interstitial C atom at the 48.9° asymmetric Σ51 grain boundary (1 4̄ 0)/(1̄0 2̄ 7) of bcc Mo, stability rank 64 (of 123 sites, from the most stable down) by ML interatomic potential, 0.81 solute atoms per nm² of area | r2SCAN + Landauer transport (remark: this method missed its lab check on pure metals' clean boundaries) | specific resistance added to the clean boundary's: 0.045 fΩ m² | specific resistance: 1.06 fΩ m² | mean electron reflection probability (incident from the (1 -4 0) grain): 57.4 % | mean electron reflection probability (incident from the (-10 -2 7) grain): 55.3 % | Landauer conductance per area: 0.5295 ×10¹⁵ S/m²